r²SCAN predicts that the (100) facet of avogadrite (potassium borofluoride) (Pnma, no. 62) (13.0 Å thin film) has an ionization potential of 8.38 eV.

r²SCAN gives the (11-20) facet of Al2As2InN (P3m1, no. 156) (9.6 Å thin film) an ionization potential of 5.42 eV.

LDA predicts that the (11-20) facet of Al2PSb (R3m, no. 160) (6.2 Å thin film) has an ionization potential of 5.28 eV.

r²SCAN predicts that an As-for-Se substitution (AsSe) (site 4 of 4) in a sheet of Ge6Se8Sn (1-in-16 replacement) has an ionization potential of 5.31 eV.

LDA gives the (001) facet of AsCrTe (P2_13, no. 198) (12.5 Å thin film) an ionization potential of 4.87 eV.

GGA-PBEsol gives the (11-20) facet of BaGaIrO6 (P312, no. 149) (5.2 Å thin film) an ionization potential of 5.98 eV.

TASK predicts that the (11-20) facet of HLaO (R-3m, no. 166) (6.0 Å thin film) has an ionization potential of 3.76 eV.

N12 gives the (11-20) facet of GaHRbSb (P3m1, no. 156) (6.5 Å thin film) an ionization potential of 3.40 eV.

HISS predicts that the (11-20) surface of LaPdP (P63/mmc) (6.3 Å film) has an ionization potential of 3.69 eV.

vdW-DF3-opt1 gives the (010) facet of CFSr (C2/m, no. 12) (4.1 Å thin film) an ionization potential of 5.03 eV.

GGA-PBEsol predicts that the (11-20) facet of CdO6TeTi (P312, no. 149) (5.2 Å thin film) has an ionization potential of 7.61 eV.

WC gives the (11-20) facet of As2Cs3Na2Rb (P3m1, no. 156) (5.4 Å thin film) an ionization potential of 1.18 eV.

GGA-PBEsol predicts that the (100) surface of InSbSe3 (Pnma) (5.0 Å film) has an ionization potential of 5.29 eV.

LDA predicts that the (11-20) facet of KO2Y (P6_3/mmc, no. 194) (8.6 Å thin film) has an ionization potential of 3.36 eV.

r2SCAN+D3(BJ)-ATM gives the (010) facet of Ag2Se3Sn (Cmc2_1, no. 36) (11.0 Å thin film) an ionization potential of 5.65 eV.

HSE12 predicts that the (110) facet of AgBaInP2 (C2/m, no. 12) (8.1 Å thin film) has an ionization potential of 3.81 eV.

HSE gives the (010) facet of scandium sesquiselenide (Sc2Se3) (Fddd, no. 70) (10.7 Å thin film) an ionization potential of 5.90 eV.

vdW-DF3-opt1 gives the (11-20) surface of Pb5STe4 (R-3m) (9.0 Å film) an ionization potential of 4.92 eV.

HSE gives the (010) facet of Bi2Ca2Cd (Cmc2_1, no. 36) (17.5 Å thin film) an ionization potential of 3.34 eV.

rVV10 gives a sheet of HfSe3 (P21/m) (2 layers) an ionization potential of 5.40 eV.

HSE predicts that the (11-20) surface of PbSnSe2 (R-3m) (8.5 Å film) has an ionization potential of 4.67 eV.

TASK predicts that a sheet of VTe2H (R3m) (3 layers) has an ionization potential of 4.85 eV.

r²SCAN predicts that the (110) facet of AgBaBiSr (F-43m, no. 216) (8.6 Å thin film) has an ionization potential of 2.90 eV.

HSE gives the (010) facet of BiSbSn2Te5 (Cm, no. 8) (12.4 Å thin film) an ionization potential of 4.79 eV.

HSE predicts that the (100) facet of magnesium selenate (MgSeO4) (I-4, no. 82) (8.1 Å thin film) has an ionization potential of 10.07 eV.

HSEsol gives a sheet of CaGe2As2 (R-3m) (1 layer) an ionization potential of 4.80 eV.

GGA-PBEsol predicts that the (010) facet of As3GaIn3N (Cm, no. 8) (4.0 Å thin film) has an ionization potential of 5.41 eV.

GGA-PBEsol gives a (100) slab of CaCl4CsRb (ca. 8 Å thick, outermost calcium exchanged for cadmium) an ionization potential of 5.99 eV.

TASK gives the (11-20) facet of LiNbO3-type magnesium metastannate (10.5 Å thin film) an ionization potential of 6.93 eV.

vdW-DF2 predicts that the (11-20) facet of CdPb3S5Sn (R3m, no. 160) (8.2 Å thin film) has an ionization potential of 5.05 eV.

HSEsol predicts that N substituting for Se (site 3 of 3) in a sheet of In8Te2Se3S3 (1 in 6) (remark: doubtful) has an ionization potential of 5.90 eV.

HISS+SOC gives the (11-20) facet of Al2Ga3P3Sb2 (R3m, no. 160) (8.1 Å thin film) (remark: doubtful: this k-mesh is coarse for a metal) an ionization potential of 5.57 eV.